With LDA, we obtain for InGaAlN₃ in P3m1, No. 156 a calculated bandgap of 0.86 eV.